Relaxed structures from a DFT study of these cases:
- N on Si's site with added H near the interface of Si4O5N2 on Si(001)
- N on Si's site near the interface of Si4O5N2 on Si(001)

They can include metastable forms and reference structures, such as a clean host or a free molecule. Learned potentials proposed many of the starting structures, and made any amorphous part.

A periodic cell (H6N23O54Si153, charge -1), relaxed in r2SCAN:
236
Lattice="11.5491 0 0 0 11.5491 0 -0.5436 -0.5228 28.8671" pbc="T T T"
O 10.939 7.288 0.164
O 3.33 11.328 0.338
O 0.43 11.356 0.306
Si 10.337 11.424 0.53
Si 9.334 3.832 0.586
O 5.168 6.024 0.603
Si 4.973 11.257 0.644
Si 2.211 3.56 0.671
Si 4.597 7.538 0.666
Si 5.203 3.277 0.841
Si 9.503 7.45 1.021
Si 2.299 7.587 1.033
Si 1.875 11.354 1.139
O 5.595 8.077 1.835
Si 9.623 1.791 1.87
Si 5.496 5.232 2.047
Si 1.825 5.524 2.042
Si 9.595 9.585 1.982
Si 5.514 1.459 2.162
Si 9.422 5.51 2.238
Si 1.873 1.827 2.256
Si 5.57 9.665 2.297
Si 1.85 9.425 2.394
Si 7.62 1.722 3.292
Si 7.427 5.593 3.419
Si 7.654 9.657 3.399
Si 11.427 1.851 3.493
Si 3.682 5.559 3.525
Si 11.442 5.551 3.453
Si 11.379 9.457 3.542
Si 3.723 1.724 3.665
Si 3.724 9.564 3.752
Si 7.549 7.605 4.693
Si 7.625 -0.07 4.843
Si 7.534 3.652 4.762
Si 11.393 7.495 4.827
Si 3.732 3.693 4.947
Si 11.452 3.722 4.926
Si 3.739 7.512 4.89
Si 11.444 11.418 4.863
Si 3.678 11.437 5.078
Si 9.445 7.528 6.145
Si 9.522 -0.113 6.219
Si 5.673 3.678 6.244
Si 9.46 3.7 6.185
Si 1.769 7.531 6.201
Si 5.704 7.556 6.17
Si 5.691 11.427 6.243
Si 1.825 3.731 6.339
Si 1.76 11.373 6.368
Si 5.677 9.467 7.548
Si 9.509 9.469 7.525
Si 5.633 1.768 7.616
Si 9.48 1.791 7.591
Si 5.694 5.648 7.558
Si 9.477 5.628 7.555
Si 1.758 1.778 7.65
Si 1.842 5.719 7.695
Si 1.829 9.371 7.67
Si 7.582 5.634 8.939
Si -0.146 9.446 8.943
Si 7.591 9.478 8.899
Si -0.165 1.778 8.984
Si 3.693 1.753 8.965
Si 7.549 1.758 8.953
Si -0.158 5.667 8.965
Si 3.846 5.961 9.02
Si 3.834 9.168 8.996
N 4.251 7.58 9.785
Si -0.162 -0.175 10.322
Si 7.526 -0.172 10.313
Si -0.162 3.708 10.304
Si 7.52 3.688 10.274
Si 3.692 3.804 10.263
Si 7.501 7.577 10.268
Si 3.669 11.251 10.283
Si -0.176 7.587 10.357
Si 5.351 7.601 11.24
Si 5.586 3.679 11.63
Si 9.431 3.655 11.614
Si 9.415 7.611 11.629
Si 1.768 -0.212 11.702
Si 5.554 -0.174 11.652
Si 9.45 -0.16 11.68
Si 1.775 3.696 11.654
Si 1.757 7.549 11.664
Si 5.397 5.753 12.717
Si 9.415 5.624 12.845
Si 5.537 1.746 13.005
Si 1.734 1.752 13.033
Si 9.418 1.764 13.044
Si 1.651 5.63 12.97
Si 5.487 9.417 12.954
Si 1.712 9.411 13.082
Si 9.393 9.49 13.072
Si 7.392 5.824 13.953
Si 11.257 5.423 14.265
Si 3.618 5.676 14.272
Si -0.208 1.712 14.425
Si 7.447 1.738 14.37
Si 3.645 1.805 14.426
Si -0.222 9.433 14.415
Si 7.443 9.583 14.427
Si 3.65 9.439 14.474
Si 7.251 3.9 15.232
Si -0.176 7.365 15.518
Si 7.472 7.544 15.561
Si 3.565 3.811 15.72
Si -0.244 -0.219 15.814
Si 3.699 -0.127 15.783
Si 11.22 3.603 15.832
Si 3.692 7.471 15.846
Si 7.56 -0.041 16.008
Si 9.004 3.872 16.703
Si 5.566 4.453 16.783
Si 9.438 7.084 16.756
Si 5.733 6.801 16.936
Si 1.642 6.878 16.904
Si 1.712 0.162 17.001
H 1.728 1.661 17.032
Si 1.652 4.367 17.042
Si 5.534 -0.054 17.284
N 9.231 5.427 17.404
Si 9.628 -0.026 17.473
O 8.232 2.752 17.713
O 1.341 7.838 18.219
O 5.33 10.107 18.209
O 5.99 3.949 18.331
N 5.604 1.335 18.409
N 9.722 7.632 18.404
O 1.947 3.712 18.536
O 6.252 6.975 18.499
O 9.439 10.24 18.462
O 10.164 1.124 18.56
Si 6.852 2.592 18.571
Si 9.657 6.004 18.932
Si 1.808 -0.06 19.337
Si 9.352 8.937 19.412
O 11.09 5.444 19.452
Si 4.395 9.937 19.549
N 3.522 -0.109 19.615
O 3.385 8.662 19.567
Si 1.775 8.37 19.672
Si 4.502 1.316 19.774
N 1.007 1.483 19.936
Si 7.103 7.06 19.876
Si 10.83 1.32 20.041
Si 1.886 3.034 20.01
N 7.766 8.662 20.016
N 1.151 9.985 20.041
O 7.381 2.309 20.071
N 8.453 5.922 20.125
N 3.447 2.522 20.56
O 1.326 7.098 20.671
O 7.533 -0.304 20.806
Si 0.414 5.699 20.802
O 10.338 9.025 20.758
O 5.38 9.707 20.815
O 10.583 -0.004 20.932
O 10.126 2.505 20.91
H 6.116 6.832 20.933
O 1.291 4.291 20.961
Si 6.985 9.743 21.068
Si 7.022 1.189 21.21
Si -0.127 10.188 21.175
N 5.341 1.163 21.325
Si 8.993 5.651 21.726
N 10.729 5.871 22.028
H 2.874 0.527 22.089
Si 3.856 1.613 22.061
O 8.603 4.164 22.235
Si 9.225 2.677 22.269
O 7.961 1.664 22.439
O 8.092 6.702 22.568
O 7.293 9.277 22.607
O 0.534 10.354 22.666
Si 7.225 7.825 23.326
O 5.641 7.423 23.385
O 3.945 2.043 23.638
O 10.136 2.448 23.577
H 1.262 4.748 23.722
Si 10.953 6.168 23.715
O 10.794 7.755 24.071
Si 1.01 10.886 24.15
H 7.073 4.398 24.347
N 0.857 5.469 24.306
O 3.236 8.097 24.349
O 2.517 -0.067 24.373
O 9.647 5.542 24.469
O 0.052 0.554 24.6
Si 4.714 7.518 24.708
Si 3.589 1.04 24.912
Si 10.492 1.671 24.943
N 7.838 7.761 24.929
N 0.885 9.486 25.126
N 7.114 4.963 25.184
Si 8.388 6.098 25.329
Si 10.912 8.758 25.348
O 4.923 0.271 25.421
O 4.608 6.038 25.402
O 9.799 9.921 25.462
O 9.227 0.929 25.632
Si 2.202 8.505 25.553
N 5.385 8.632 25.835
O 11.043 2.78 25.972
Si 1.355 5.547 25.962
N 7.285 10.563 26.042
O 3.049 1.955 26.134
Si 7.067 8.841 26.05
Si 5.744 5.153 26.191
O 1.819 7.075 26.217
Si 8.913 11.024 26.275
O 2.485 4.467 26.391
Si 5.938 -0.073 26.661
O 10.9 7.91 26.721
O 2.962 9.383 26.667
N 5.111 3.68 26.813
Si 3.415 3.289 27.022
N 0.013 5.251 27.007
N 8.88 6.167 26.952
Si 4.458 9.111 27.188
O 6.498 1.308 27.302
Si -0.38 3.609 27.349
O 6.312 6.039 27.439
Si 10.473 6.509 27.428
O 7.466 8.388 27.566
N 5.108 10.549 27.89
O 9.238 11.024 27.868
Si 6.089 2.754 27.952
Si 7.645 6.804 27.969
O 0.729 2.835 28.221
O 4.383 7.891 28.227
O 9.883 3.575 28.292
O 7.442 3.428 28.526
H 1.238 7.301 28.542
N 3.2 2.984 28.736

A periodic cell (H6N23O54Si153, net moment 1 μB), relaxed in r2SCAN:
236
Lattice="11.5491 0 0 0 11.5491 0 -0.5436 -0.5228 28.8671" pbc="T T T"
O 10.935 7.288 0.166
O 3.328 11.331 0.339
O 0.425 11.358 0.31
Si 10.332 11.426 0.525
Si 9.329 3.833 0.585
O 5.168 6.023 0.601
Si 4.97 11.256 0.637
Si 2.211 3.557 0.665
Si 4.595 7.536 0.662
Si 5.204 3.278 0.835
Si 9.498 7.449 1.016
Si 2.296 7.586 1.024
Si 1.871 11.354 1.136
O 5.583 8.072 1.843
Si 9.615 1.792 1.871
Si 5.493 5.231 2.043
Si 1.82 5.524 2.033
Si 9.588 9.584 1.975
Si 5.51 1.459 2.157
Si 9.416 5.511 2.236
Si 1.87 1.827 2.253
Si 5.564 9.664 2.292
Si 1.846 9.422 2.387
Si 7.609 1.722 3.294
Si 7.421 5.595 3.416
Si 11.438 5.551 3.445
Si 7.648 9.657 3.393
Si 11.423 1.852 3.488
Si 3.676 5.559 3.517
Si 11.374 9.458 3.533
Si 3.721 1.725 3.659
Si 3.718 9.565 3.746
Si 7.541 7.607 4.688
Si 7.612 -0.075 4.842
Si 7.523 3.656 4.761
Si 11.388 7.496 4.817
Si 3.727 3.694 4.94
Si 11.447 3.724 4.92
Si 3.733 7.512 4.882
Si 11.437 11.417 4.855
Si 3.672 11.438 5.072
Si 9.44 7.528 6.134
Si 9.514 -0.111 6.208
Si 5.659 3.683 6.246
Si 9.452 3.697 6.175
Si 1.764 7.532 6.191
Si 5.695 7.557 6.165
Si 5.677 11.42 6.246
Si 1.822 3.728 6.33
Si 1.754 11.377 6.358
Si 9.466 5.626 7.538
Si 9.496 9.472 7.51
Si 1.755 1.778 7.644
Si 5.632 1.768 7.61
Si 9.474 1.79 7.583
Si 5.684 5.658 7.563
Si 5.661 9.457 7.556
Si 1.839 5.72 7.684
Si 1.823 9.373 7.657
Si 7.547 1.757 8.948
Si -0.166 5.644 8.941
Si 7.579 5.629 8.934
Si -0.155 9.472 8.919
Si 7.584 9.482 8.896
Si -0.169 1.779 8.973
Si 3.693 1.753 8.952
Si 3.83 5.963 9.036
Si 3.809 9.168 9.013
N 4.126 7.583 9.897
Si -0.17 -0.167 10.318
Si 7.524 -0.17 10.311
Si -0.172 3.703 10.3
Si 7.518 3.685 10.27
Si 3.698 3.794 10.261
Si 7.493 7.575 10.255
Si 11.315 7.587 10.287
Si 3.674 11.262 10.282
Si 5.351 7.599 11.265
Si 1.774 3.675 11.633
Si 5.59 3.674 11.63
Si 9.428 3.65 11.613
Si 9.397 7.61 11.637
Si 1.768 -0.189 11.684
Si 5.558 -0.169 11.654
Si 9.447 -0.156 11.679
Si 1.548 7.554 11.788
Si 5.412 5.741 12.725
Si 9.419 5.619 12.84
Si 5.544 1.747 13.008
Si 1.741 1.754 13.04
Si 9.421 1.765 13.047
Si 1.683 5.572 12.995
Si 5.499 9.431 12.965
Si 1.739 9.475 13.11
Si 9.397 9.495 13.07
Si 7.404 5.829 13.961
Si 11.258 5.436 14.267
Si 3.646 5.679 14.29
Si -0.203 1.714 14.423
Si 7.452 1.74 14.372
Si 3.655 1.808 14.429
Si -0.222 9.43 14.42
Si 7.456 9.589 14.438
Si 3.676 9.443 14.496
Si 7.257 3.902 15.233
Si -0.169 7.368 15.529
Si 7.479 7.548 15.567
Si 3.576 3.809 15.73
Si -0.226 -0.217 15.814
Si 3.709 -0.117 15.793
Si 11.234 3.606 15.831
Si 3.699 7.472 15.862
Si 7.566 -0.033 16.014
Si 9.01 3.876 16.705
Si 5.578 4.454 16.79
Si 9.441 7.085 16.765
Si 5.743 6.802 16.946
Si 1.647 6.88 16.919
Si 1.723 0.162 17.012
H 1.73 1.661 17.026
Si 1.661 4.369 17.052
Si 5.544 -0.052 17.294
N 9.242 5.428 17.404
Si 9.637 -0.034 17.474
O 8.243 2.749 17.704
O 1.343 7.844 18.223
O 5.338 10.105 18.205
O 6.007 3.949 18.331
N 5.613 1.339 18.408
N 9.73 7.632 18.406
O 10.181 1.122 18.544
O 1.953 3.705 18.535
O 6.261 6.975 18.502
O 9.442 10.233 18.454
Si 6.866 2.589 18.573
Si 9.667 6.003 18.939
Si 1.818 -0.062 19.349
O 11.103 5.445 19.45
Si 9.357 8.935 19.418
Si 4.404 9.935 19.55
N 3.534 -0.109 19.61
O 3.393 8.661 19.559
Si 1.783 8.37 19.681
Si 4.511 1.318 19.778
N 1.015 1.48 19.934
Si 7.111 7.057 19.885
Si 10.837 1.318 20.036
Si 1.894 3.032 20.015
N 7.772 8.66 20.017
N 1.161 9.985 20.048
O 7.398 2.302 20.067
N 8.46 5.919 20.125
N 3.455 2.52 20.56
O 1.335 7.096 20.67
O 7.539 -0.307 20.801
Si 0.42 5.698 20.807
O 10.348 9.023 20.756
O 5.387 9.705 20.814
O 10.584 -0.009 20.916
O 10.133 2.503 20.901
H 6.117 6.826 20.935
O 1.297 4.289 20.959
Si 6.993 9.741 21.072
Si 7.034 1.186 21.211
Si -0.123 10.188 21.18
N 5.352 1.167 21.323
Si 8.998 5.649 21.731
N 10.735 5.872 22.028
H 2.888 0.523 22.086
Si 3.867 1.613 22.065
O 8.61 4.16 22.23
Si 9.236 2.675 22.266
O 7.974 1.659 22.438
O 8.092 6.703 22.562
O 7.3 9.276 22.608
O 0.532 10.363 22.667
Si 7.228 7.823 23.328
O 5.643 7.426 23.382
O 3.952 2.043 23.639
O 10.151 2.447 23.57
H 1.248 4.729 23.735
Si 10.957 6.168 23.717
O 10.797 7.754 24.072
Si 1.012 10.889 24.155
H 7.074 4.393 24.347
N 0.86 5.468 24.307
O 3.236 8.098 24.347
O 2.519 -0.066 24.369
O 9.647 5.541 24.463
O 0.055 0.556 24.608
Si 4.714 7.518 24.704
Si 3.591 1.04 24.913
Si 10.494 1.672 24.943
N 7.841 7.758 24.929
N 0.886 9.487 25.127
N 7.114 4.961 25.182
Si 8.389 6.094 25.327
Si 10.913 8.758 25.35
O 4.925 0.271 25.422
O 4.608 6.037 25.398
O 9.8 9.922 25.461
O 9.225 0.931 25.625
Si 2.203 8.506 25.552
N 5.387 8.63 25.834
O 11.035 2.785 25.972
Si 1.355 5.548 25.963
Si 7.069 8.84 26.049
N 7.286 10.562 26.041
O 3.047 1.954 26.133
Si 5.742 5.152 26.186
O 1.818 7.076 26.218
Si 8.913 11.026 26.27
O 2.485 4.468 26.393
Si 5.94 -0.073 26.659
O 10.898 7.911 26.722
O 2.962 9.381 26.668
N 5.11 3.679 26.81
Si 3.414 3.288 27.018
N 0.014 5.251 27.011
N 8.88 6.162 26.952
Si 4.46 9.11 27.185
O 6.5 1.307 27.304
Si -0.381 3.61 27.349
O 6.309 6.038 27.437
Si 10.473 6.509 27.429
O 7.467 8.387 27.566
Si 6.09 2.754 27.945
N 5.108 10.549 27.889
O 9.236 11.031 27.865
Si 7.642 6.802 27.963
O 0.73 2.831 28.216
O 4.388 7.895 28.231
O 9.889 3.573 28.304
O 7.441 3.432 28.523
H 1.233 7.304 28.535
N 3.201 2.983 28.735

A periodic cell (H6N23O54Si153, charge +1), relaxed in r2SCAN:
236
Lattice="11.5491 0 0 0 11.5491 0 -0.5436 -0.5228 28.8671" pbc="T T T"
O 10.912 7.276 0.173
O 0.397 11.324 0.314
O 3.307 11.304 0.342
Si 10.304 11.4 0.511
Si 9.304 3.822 0.597
O 5.151 6.005 0.6
Si 4.951 11.231 0.627
Si 2.197 3.534 0.653
Si 4.576 7.517 0.656
Si 5.194 3.26 0.829
Si 9.467 7.43 1.007
Si 2.274 7.567 1.014
Si 1.847 11.325 1.13
Si 9.572 1.756 1.864
O 5.549 8.048 1.855
Si 5.471 5.214 2.04
Si 1.791 5.504 2.022
Si 9.553 9.559 1.975
Si 5.49 1.434 2.144
Si 1.84 1.802 2.244
Si 9.377 5.504 2.249
Si 5.535 9.641 2.292
Si 1.819 9.395 2.388
Si 7.572 1.672 3.306
Si 11.409 5.54 3.439
Si 7.382 5.585 3.431
Si 7.614 9.626 3.403
Si 11.382 1.806 3.464
Si 3.646 5.54 3.504
Si 11.342 9.431 3.526
Si 3.701 1.681 3.639
Si 3.69 9.543 3.746
Si 7.508 3.628 4.743
Si 7.493 7.591 4.722
Si 11.355 7.48 4.829
Si 3.699 3.658 4.902
Si 11.372 3.687 4.876
Si 3.696 7.488 4.878
Si 7.558 11.425 4.872
Si 11.394 11.386 4.85
Si 3.642 11.412 5.078
Si 9.404 7.522 6.149
Si 1.762 3.612 6.232
Si 5.633 3.6 6.204
Si 9.413 3.691 6.19
Si 1.744 7.522 6.198
Si 5.625 7.539 6.199
Si 9.476 11.421 6.214
Si 1.717 11.332 6.344
Si 5.618 11.327 6.301
Si 5.69 5.594 7.525
Si 9.44 9.464 7.523
Si 1.715 1.732 7.63
Si 5.63 1.717 7.604
Si 9.451 1.778 7.585
Si 1.691 5.607 7.555
Si 9.412 5.631 7.561
Si 1.777 9.364 7.687
Si 5.55 9.375 7.691
Si 3.688 5.285 8.691
Si 3.679 1.674 8.899
Si 7.539 9.481 8.921
Si 11.346 9.484 8.913
Si 7.536 1.748 8.959
Si 11.358 1.772 8.975
Si 7.528 5.63 8.978
Si 11.345 5.636 8.956
Si 3.653 9.259 9.217
Si -0.174 -0.161 10.329
Si 7.513 -0.165 10.335
Si 3.679 3.591 10.29
Si -0.18 3.697 10.302
Si 7.516 3.677 10.283
Si -0.069 7.609 10.278
Si 7.419 7.598 10.29
Si 3.656 11.348 10.326
N 3.661 7.978 10.547
Si 2.069 7.699 11.502
Si 5.257 7.737 11.476
Si 1.76 3.689 11.644
Si 5.598 3.703 11.637
Si 9.431 3.66 11.626
Si 9.462 7.621 11.61
Si 1.76 -0.127 11.71
Si 5.561 -0.132 11.688
Si 9.45 -0.144 11.688
Si 9.469 5.647 12.827
Si 5.44 5.771 12.762
Si 1.85 5.695 12.858
Si 5.555 1.788 13.034
Si 1.743 1.796 13.076
Si 9.436 1.777 13.056
Si 1.835 9.491 13.067
Si 5.571 9.525 13.09
Si 9.445 9.5 13.068
Si 7.459 5.862 13.959
Si -0.166 5.526 14.163
Si 3.691 5.698 14.322
Si -0.19 1.738 14.438
Si 7.475 1.77 14.385
Si -0.144 9.432 14.374
Si 3.668 1.843 14.452
Si 3.708 9.504 14.545
Si 7.537 9.639 14.486
Si 7.289 3.937 15.231
Si -0.122 7.394 15.518
Si 7.513 7.576 15.573
Si -0.18 -0.217 15.794
Si 3.727 -0.066 15.831
Si -0.254 3.68 15.772
Si 3.602 3.837 15.756
Si 3.728 7.51 15.877
Si 7.612 0.011 16.038
Si 9.055 3.914 16.686
Si 5.616 4.483 16.795
Si 9.479 7.109 16.758
Si 5.773 6.832 16.948
Si 1.679 6.91 16.932
Si 1.737 0.2 17.032
H 1.707 1.698 17.033
Si 1.69 4.405 17.064
Si 5.579 -0.019 17.307
N 9.285 5.456 17.394
Si 9.678 -0.019 17.468
O 8.294 2.783 17.689
O 1.359 7.876 18.227
O 5.372 10.133 18.205
O 6.063 3.979 18.327
N 5.648 1.376 18.405
N 9.761 7.659 18.394
O 9.46 10.256 18.449
O 10.239 1.142 18.52
O 1.957 3.724 18.539
O 6.289 7 18.499
Si 6.917 2.615 18.568
Si 9.7 6.031 18.934
Si 1.847 -0.035 19.368
O 11.135 5.475 19.447
Si 9.379 8.957 19.413
O 3.416 8.689 19.546
Si 4.431 9.961 19.547
N 3.566 -0.079 19.6
Si 1.809 8.397 19.688
Si 4.542 1.352 19.776
N 1.045 1.503 19.948
Si 7.137 7.076 19.884
Si 10.867 1.339 20.029
Si 1.918 3.057 20.026
N 7.797 8.678 20.014
O 7.452 2.305 20.054
N 8.488 5.94 20.114
N 1.192 10.011 20.062
N 3.482 2.546 20.562
O 1.36 7.121 20.674
O 10.372 9.04 20.747
O 7.565 -0.297 20.804
Si 0.445 5.723 20.811
O 5.409 9.723 20.812
O 10.6 0.008 20.898
O 10.16 2.522 20.892
H 6.139 6.841 20.928
O 1.322 4.315 20.964
Si 7.014 9.753 21.075
Si 7.067 1.2 21.205
Si -0.107 10.209 21.18
N 5.386 1.199 21.316
Si 9.017 5.661 21.724
N 10.752 5.886 22.026
H 2.928 0.527 22.074
Si 3.896 1.627 22.065
O 8.632 4.171 22.217
Si 9.263 2.688 22.259
O 8.003 1.672 22.433
O 8.1 6.706 22.553
O 7.31 9.276 22.609
O 0.522 10.38 22.676
Si 7.229 7.821 23.322
O 5.643 7.425 23.374
O 3.967 2.045 23.642
O 10.174 2.451 23.564
H 1.246 4.716 23.743
Si 10.96 6.163 23.721
O 10.8 7.745 24.085
Si 1.004 10.894 24.166
H 7.072 4.378 24.34
N 0.856 5.454 24.316
O 3.228 8.086 24.343
O 2.514 -0.063 24.359
O 9.645 5.533 24.457
O 0.054 0.559 24.639
Si 4.708 7.506 24.693
Si 3.587 1.038 24.908
Si 10.48 1.671 24.944
N 7.837 7.747 24.926
N 0.881 9.487 25.131
N 7.111 4.946 25.175
Si 8.386 6.082 25.318
O 4.913 0.262 25.426
O 4.601 6.021 25.382
Si 10.909 8.755 25.357
Si 2.196 8.497 25.547
O 9.792 9.915 25.457
O 9.202 0.922 25.604
N 5.38 8.611 25.831
O 10.982 2.787 25.99
Si 1.347 5.542 25.97
Si 7.061 8.826 26.043
N 7.273 10.548 26.037
O 3.035 1.95 26.127
Si 5.735 5.138 26.172
O 1.805 7.072 26.22
Si 8.899 11.02 26.254
O 2.478 4.467 26.409
Si 5.93 -0.088 26.658
O 10.885 7.912 26.735
O 2.957 9.368 26.667
N 5.101 3.666 26.807
N 8.871 6.149 26.947
Si 3.405 3.279 27.014
N 0.005 5.247 27.022
Si 4.453 9.091 27.178
O 6.49 1.289 27.311
Si -0.4 3.609 27.361
O 6.293 6.022 27.429
Si 10.46 6.505 27.431
O 7.456 8.374 27.563
Si 6.083 2.742 27.935
Si 7.627 6.787 27.949
N 5.098 10.53 27.889
O 9.22 11.028 27.854
O 0.721 2.813 28.204
O 4.381 7.883 28.236
O 9.899 3.583 28.361
O 7.436 3.419 28.511
H 1.206 7.294 28.53
N 3.191 2.964 28.735

A periodic cell (H6N23O54Si153, charge +1), relaxed in r2SCAN:
236
Lattice="11.5491 0 0 0 11.5491 0 -0.5436 -0.5228 28.8671" pbc="T T T"
O 10.893 7.287 0.178
O 3.282 11.321 0.337
O 0.369 11.358 0.331
Si 10.274 11.425 0.52
Si 9.281 3.833 0.595
O 5.133 6.013 0.601
Si 4.926 11.243 0.631
Si 2.185 3.542 0.655
Si 4.557 7.526 0.657
Si 5.183 3.269 0.831
Si 9.447 7.44 1.013
Si 2.256 7.576 1.019
Si 1.826 11.346 1.138
Si 9.529 1.781 1.872
O 5.533 8.061 1.85
Si 5.449 5.222 2.043
Si 1.774 5.511 2.024
Si 9.523 9.577 1.968
Si 5.462 1.447 2.151
Si 9.351 5.508 2.246
Si 1.824 1.819 2.257
Si 5.509 9.653 2.292
Si 1.795 9.409 2.384
Si 7.526 1.708 3.334
Si 11.383 5.538 3.432
Si 7.36 5.591 3.433
Si 7.586 9.646 3.402
Si 11.346 1.841 3.454
Si 3.627 5.548 3.512
Si 11.313 9.446 3.516
Si 3.686 1.714 3.658
Si 3.665 9.552 3.746
Si 7.466 7.6 4.706
Si 7.436 3.664 4.795
Si 11.318 7.484 4.8
Si 11.35 11.415 4.822
Si 3.678 3.684 4.936
Si 11.363 3.698 4.889
Si 3.668 7.499 4.881
Si 7.52 11.442 4.877
Si 3.621 11.426 5.07
Si 9.373 7.517 6.131
Si 9.384 3.685 6.174
Si 1.689 7.519 6.17
Si 5.614 7.542 6.191
Si 9.443 11.424 6.208
Si 1.742 3.676 6.27
Si 5.572 3.709 6.308
Si 1.671 11.398 6.297
Si 5.586 11.358 6.317
Si 9.374 5.616 7.534
Si 9.398 9.456 7.511
Si 1.718 1.761 7.63
Si 5.595 1.752 7.618
Si 9.438 1.777 7.58
Si 1.712 5.644 7.59
Si 1.699 9.415 7.568
Si 5.545 5.708 7.666
Si 5.518 9.367 7.67
Si 3.668 1.721 8.945
Si 11.312 5.627 8.906
Si 7.503 9.468 8.935
Si 11.32 9.482 8.88
Si 7.521 1.741 8.95
Si 11.353 1.772 8.963
Si 7.504 5.618 8.961
Si 3.556 5.936 9.058
Si 3.537 9.127 9.052
N 3.298 7.535 9.989
Si -0.098 7.588 10.224
Si -0.169 -0.173 10.303
Si 7.529 -0.177 10.33
Si -0.178 3.7 10.285
Si 7.523 3.668 10.276
Si 3.651 3.759 10.252
Si 7.657 7.553 10.291
Si 3.651 11.239 10.29
Si 2.007 7.548 11.312
Si 1.768 3.64 11.635
Si 5.583 3.624 11.596
Si 9.44 3.646 11.612
Si 9.591 7.624 11.638
Si 1.774 -0.177 11.68
Si 9.471 -0.153 11.678
Si 5.57 11.336 11.658
Si 6.006 7.568 11.939
Si 1.835 5.648 12.821
Si 9.519 5.629 12.816
Si 5.445 5.584 12.862
Si 1.929 9.389 12.941
Si 5.552 1.72 13.01
Si 9.456 1.766 13.046
Si 1.752 1.744 13.053
Si 9.521 9.507 13.079
Si 5.707 9.544 13.201
Si 7.548 5.924 13.989
Si -0.139 5.496 14.175
Si 3.649 5.683 14.336
Si -0.037 9.392 14.328
Si -0.169 1.702 14.428
Si 3.672 1.807 14.435
Si 7.486 1.768 14.357
Si 3.743 9.452 14.515
Si 7.66 9.685 14.566
Si 7.299 3.942 15.212
Si -0.096 7.377 15.509
Si 7.547 7.608 15.622
Si 3.598 3.803 15.749
Si -0.131 -0.259 15.774
Si 3.749 -0.106 15.808
Si -0.234 3.645 15.767
Si 3.737 7.493 15.883
Si 7.661 0.052 16.068
Si 9.081 3.909 16.674
Si 5.615 4.481 16.774
Si 9.517 7.103 16.77
Si 1.688 6.89 16.94
Si 1.769 0.174 17.029
H 1.759 1.673 17.026
Si 5.784 6.829 16.951
Si 1.697 4.382 17.071
Si 5.598 -0.031 17.3
N 9.312 5.445 17.392
Si 9.719 -0.035 17.461
O 8.29 2.782 17.654
O 1.371 7.861 18.23
O 5.387 10.123 18.199
O 6.068 3.972 18.3
N 5.648 1.37 18.39
N 9.792 7.644 18.404
O 9.486 10.242 18.442
O 10.27 1.137 18.502
Si 6.92 2.606 18.548
O 1.97 3.711 18.546
O 6.289 6.98 18.504
Si 9.714 6.015 18.942
Si 1.861 -0.049 19.37
Si 9.398 8.947 19.414
O 11.145 5.454 19.455
O 3.427 8.68 19.54
Si 4.445 9.95 19.543
N 3.581 -0.09 19.596
Si 1.82 8.384 19.692
Si 4.552 1.343 19.772
N 1.061 1.489 19.947
Si 7.147 7.066 19.886
Si 10.884 1.332 20.021
O 7.467 2.294 20.028
Si 1.93 3.045 20.035
N 7.81 8.668 20.001
N 8.495 5.929 20.112
N 1.203 9.999 20.065
N 3.494 2.534 20.563
O 1.37 7.108 20.675
O 7.578 -0.307 20.782
Si 0.452 5.71 20.822
O 10.382 9.034 20.752
O 5.424 9.712 20.804
O 10.605 -0.002 20.88
O 10.175 2.516 20.88
H 6.147 6.839 20.929
O 1.331 4.301 20.971
Si 7.029 9.745 21.065
Si 7.085 1.191 21.187
Si -0.099 10.205 21.182
N 5.405 1.194 21.305
Si 9.02 5.656 21.728
N 10.754 5.884 22.03
H 2.963 0.503 22.071
Si 3.917 1.615 22.065
O 8.639 4.161 22.206
Si 9.279 2.683 22.25
O 8.022 1.661 22.412
O 8.093 6.702 22.545
O 7.324 9.272 22.598
O 0.523 10.393 22.676
Si 7.227 7.82 23.321
O 5.638 7.438 23.369
O 3.975 2.041 23.638
O 10.185 2.449 23.557
Si 10.954 6.167 23.728
H 1.215 4.695 23.765
O 10.793 7.749 24.088
Si 0.999 10.901 24.172
H 7.066 4.375 24.344
N 0.848 5.457 24.321
O 3.221 8.092 24.34
O 2.509 -0.054 24.355
O 9.632 5.536 24.45
O 0.049 0.564 24.649
Si 4.702 7.513 24.691
Si 3.583 1.042 24.91
Si 10.474 1.676 24.947
N 7.83 7.75 24.924
N 0.872 9.491 25.13
N 7.101 4.95 25.175
Si 8.376 6.084 25.323
O 4.904 0.264 25.429
O 4.594 6.026 25.372
Si 10.9 8.761 25.361
Si 2.189 8.503 25.545
O 9.783 9.921 25.459
O 9.19 0.926 25.592
N 5.371 8.616 25.831
O 10.964 2.798 25.991
Si 1.335 5.548 25.978
Si 7.053 8.831 26.043
N 7.262 10.553 26.037
O 3.023 1.961 26.119
Si 5.723 5.143 26.17
O 1.794 7.079 26.218
Si 8.887 11.027 26.255
O 2.467 4.474 26.411
Si 5.919 -0.084 26.664
O 10.875 7.917 26.738
O 2.95 9.377 26.661
N 5.088 3.671 26.804
N 8.861 6.152 26.949
Si 3.393 3.285 27.016
N -0.007 5.254 27.029
Si 4.443 9.096 27.18
O 6.477 1.295 27.311
Si -0.413 3.614 27.368
O 6.28 6.031 27.424
Si 10.448 6.512 27.439
O 7.449 8.378 27.56
O 9.207 -0.502 27.853
Si 6.07 2.749 27.935
N 5.084 10.536 27.893
Si 7.614 6.791 27.952
O 0.714 2.817 28.201
O 4.362 7.883 28.23
O 9.891 3.586 28.369
O 7.425 3.436 28.49
H 1.191 7.299 28.532
N 3.179 2.97 28.734
